Calculations on wurtzite AlN with 4.17% Mg on the cation sublattice and 4.17% O on the anion sublattice (zero external stress, single Al₄₆Mg₂N₄₆O₂ SQS cell, concerted ferroelectric switching via layered hexagonal geometry) with HSE06 on r2SCAN+rVV10 geometries (remark: not checked against measurements) yield an activation barrier for ferroelectric switching of 199.1 meV per formula unit.
Calculations on wurtzite Al0.75Sc0.25N with In on 16.7% of the cation sites (stress-free, one quasi-random Al28Sc12In8N48 cell, uniform polarization reversal through the layered hexagonal structure) with DFT-LDA (remark: not checked against measurements) yield an activation barrier for ferroelectric switching of 138.9 meV per formula unit, an end-point energy difference of the switching path (final minus initial) at fixed dopant arrangement of 2.7 meV per formula unit and a Ps = ΔP/2 along the c axis of 117.3 μC cm⁻².
With DFT (PBEsol), we obtain for Y–Si co-doped polar o-phase HfO₂ (Pca2_1) with Y on 6.25% and Si on 3.12% of cation sites, compensated by vacancies on 1.56% of O sites (zero stress, single Hf₂₉Y₂SiO₆₃ SQS cell, homogeneous polarization switching with polar and spacer layers interchanged) (remark: not checked against measurements; includes an atom's hop to another site; another path to the same state is lower) an activation barrier for ferroelectric switching of 95.2 meV per formula unit.
Calculations on Ca and Si co-doped wurtzite AlN (12.5% and 12.5% of cation sites, respectively) (zero external stress, single Al₃₆Ca₆Si₆N₄₈ SQS cell, concerted ferroelectric switching via layered hexagonal geometry) with DFT (PBEsol) (remark: not checked against measurements) yield an activation barrier for ferroelectric switching of 226.5 meV per formula unit, an end-point energy difference of the switching path (final minus initial) at fixed dopant arrangement of -6.5 meV per formula unit and a Ps = ΔP/2 along the c axis of 128.7 μC cm⁻².
Calculations on HfO₂ doped with 12.5% Mo (cation-site basis) in the polar orthorhombic Pca2_1 phase, with 6.25% cation vacancies (cation-site basis) as charge compensation (cell relaxed to zero stress, single Hf₂₆Mo₄O₆₄ SQS, all units switched together through Pbcm, oxygen penetrating the cation planes) with DFT-LDA (remark: not checked against measurements) yield an activation barrier for ferroelectric switching of 126.3 meV per formula unit, an end-point energy difference of the switching path (final minus initial) at fixed dopant arrangement of 2.5 meV per formula unit and a Ps = ΔP/2 along the c axis of 72.7 μC cm⁻².
Calculations on wurtzite AlN with 16.7% Sc on the cation sublattice ((0001) film, -3% biaxial strain, Al₄₀Sc₈N₄₈ SQS cell, homogeneous polarization switching via the h-BN-like structure) with r2SCAN+rVV10 (remark: not checked against measurements) yield an activation barrier for ferroelectric switching of 587.3 meV per formula unit and an end-point energy difference of the switching path (final minus initial) at fixed dopant arrangement of 1.6 meV per formula unit.
With HSE06 on r2SCAN+rVV10 geometries, we obtain for polar Pca2₁ HfO₂ with cation-site fractions of 3.12% Gd and 3.12% Ta (stress-free, single Hf₃₀GdTaO₆₄ special quasirandom structure, lowest-barrier path found without constraints for polarization reversal in 32 formula units) (remark: not checked against measurements) an activation barrier for ferroelectric switching of 68.0 meV per formula unit.
Calculations on Hf₀.₅Zr₀.₅O₂ doped with 6.25% W (cation-site basis) in the polar orthorhombic Pca2_1 phase, with 3.12% cation vacancies (cation-site basis) as charge compensation (zero stress, single Zr₁₅Hf₁₄W₂O₆₄ SQS cell, homogeneous polarization switching with polar and spacer layers interchanged) with DFT (PBEsol) (remark: not checked against measurements; another path to the same state is lower) yield an activation barrier for ferroelectric switching of 87.0 meV per formula unit.
Calculations on O-deficient orthorhombic Pca2_1 HfO₂ with uncompensated vacancies on 1.56% of the O sites ((001) film at -2% biaxial strain, Hf32O63 cell, uniform polarization reversal through the tetragonal structure) with HSE06 on r2SCAN+rVV10 geometries (remark: not checked against measurements) yield an activation barrier for ferroelectric switching of 77.9 meV per formula unit.
With r2SCAN+rVV10, we obtain for Ce-doped polar orthorhombic Hf₀.₅Zr₀.₅O₂ (Pca2₁) with Ce on 6.25% of cation sites ((111) layer under equibiaxial strain of +3%, one Hf₁₅Zr₁₅Ce₂O₆₄ special quasi-random cell, domain-wall-free switching with interchange of spacer and polar sublayers) (remark: not checked against measurements) an activation barrier for ferroelectric switching of 48.9 meV per formula unit, an end-point energy difference of the switching path (final minus initial) at fixed dopant arrangement of 0.5 meV per formula unit, a Ps = ΔP/2 along the c axis of 42.1 μC cm⁻² and a Ps along the film normal of 23.7 μC cm⁻².
Calculations on Pca2₁ Hf₀.₅Zr₀.₅O₂ ((111) thin film, in-plane biaxial strain 0%, one Hf₁₆Zr₁₆O₆₄ quasirandom supercell, homogeneous ferroelectric switching along the Pbcm path in which O²⁻ penetrates the cation planes) with r2SCAN+rVV10 (remark: not checked against measurements) yield an activation barrier for ferroelectric switching of 151.6 meV per formula unit, a Ps = ΔP/2 along the c axis of 67.3 μC cm⁻² and a Ps along the film normal of 39.3 μC cm⁻².
With HSE06 on r2SCAN+rVV10 geometries, we obtain for wurtzite AlN with 50% Sc on the cation sublattice ((0001) film, -1% biaxial strain, Al₂₄Sc₂₄N₄₈ SQS cell, homogeneous polarization switching via the h-BN-like structure) (remark: not checked against measurements) an activation barrier for ferroelectric switching of 123.9 meV per formula unit.
Calculations on wurtzite AlN with Ca on 8.33% of the cation sites and Si on 8.33% of the cation sites ((0001) film at -1% biaxial strain, one quasi-random Al40Ca4Si4N48 cell, lowest unconstrained path found for polarization reversal in 48 formula units) with HSE06 on r2SCAN+rVV10 geometries (remark: not checked against measurements) yield an activation barrier for ferroelectric switching of 79.6 meV per formula unit.
With r2SCAN+rVV10, we obtain for polar orthorhombic ZrO₂ (space group 29) with cation-site Ca at 6.25% and compensating O vacancies on 3.12% of the O sublattice (stress-free, single Zr₃₀Ca₂O₆₂ special quasirandom structure, lowest-barrier path found without constraints for polarization reversal in 32 formula units) (remark: not checked against measurements; the polar phase is strongly distorted) an activation barrier for ferroelectric switching of 20.8 meV per formula unit.
Calculations on Ca and Zr co-doped wurtzite Al₀.₇₅Sc₀.₂₅N (4.17% and 4.17% of cation sites, respectively) (zero external stress, single Al₃₂Sc₁₂Zr₂Ca₂N₄₈ SQS cell, concerted ferroelectric switching via layered hexagonal geometry) with r2SCAN+rVV10 (remark: not checked against measurements) yield an activation barrier for ferroelectric switching of 102.4 meV per formula unit, an end-point energy difference of the switching path (final minus initial) at fixed dopant arrangement of 19.1 meV per formula unit and a Ps = ΔP/2 along the c axis of 109.5 μC cm⁻².
With DFT (PBEsol), we obtain for polar orthorhombic (Pca21) HfO2 with Ca on 3.12% of the cation sites and compensating vacancies on 1.56% of the O sites ((001) film at +2% biaxial strain, one quasi-random Hf31CaO63 cell, lowest unconstrained path found for polarization reversal in 32 formula units) (remark: not checked against measurements; the path passes a structure below both polar states; its saddle is one of uniform reversal) an activation barrier for ferroelectric switching of 14.9 meV per formula unit.